{"formula": "VCo6Ge", "sg": "P4/mmm", "xc": "r2SCAN", "remark": "doubtful", "density of states within about 0.2 eV of the Fermi level [states/eV per atom]": 0.991, "spin polarisation near the Fermi level [%]": -41.90, "largest spin moment on one atom [μB]": 1.793}
{"formula": "Ni3P2", "sg": "P4/mbm, tetragonal", "case": "6 GPa", "xc": "WC", "density of states within about 0.2 eV of the Fermi level [states/eV per atom]": 0.259}
{"formula": "Al3Hf3PdPt2", "sg": "P-62m, hexagonal", "xc": "r2SCAN", "density of states within about 0.2 eV of the Fermi level [states/eV per atom]": 0.259}
{"formula": "FeHf2Si", "sg": "Cmcm, orthorhombic", "xc": "PBEsol", "density of states within about 0.2 eV of the Fermi level [states/eV per atom]": 0.486, "spin polarisation near the Fermi level [%]": 9.54, "largest spin moment on one atom [μB]": 0.532}
{"formula": "Mn2Te6Ti", "sg": "P-3m1, trigonal", "xc": "mBEEF", "density of states within about 0.2 eV of the Fermi level [states/eV per atom]": 0.454, "spin polarisation near the Fermi level [%]": 61.81, "largest spin moment on one atom [μB]": 3.545}
{"formula": "Hg2PbSe2Te", "sg": "Immm, orthorhombic", "xc": "r2SCAN", "density of states within about 0.2 eV of the Fermi level [states/eV per atom]": 0.301}
{"formula": "AuCu5Pt4", "sg": "P4/mmm, tetragonal", "xc": "vdW-DF-C09", "density of states within about 0.2 eV of the Fermi level [states/eV per atom]": 0.682}
{"formula": "orthorhombic SnTi3", "case": "12 GPa", "xc": "optB86b-vdW", "density of states within about 0.2 eV of the Fermi level [states/eV per atom]": 0.862}
{"formula": "La5OsSe4", "sg": "I4/m, tetragonal", "xc": "r2SCAN", "density of states within about 0.2 eV of the Fermi level [states/eV per atom]": 0.762}
{"formula": "SrMgAl3", "sg": "I-4m2", "xc": "MN12-L", "density of states within about 0.2 eV of the Fermi level [states/eV per atom]": 0.265}
{"formula": "TaSi2", "sg": "C2/m", "case": "-3% uniaxial strain along [001]", "xc": "PBEsol", "density of states within about 0.2 eV of the Fermi level [states/eV per atom]": 0.549, "energy relative to the unstrained cell [meV/atom]": 12.16, "uniaxial stress, positive in tension [GPa]": -7.796}
{"formula": "Cu6Pt", "sg": "Fmmm, orthorhombic", "case": "constrained to the CoCu6 lattice", "xc": "PBEsol", "density of states within about 0.2 eV of the Fermi level [states/eV per atom]": 0.315}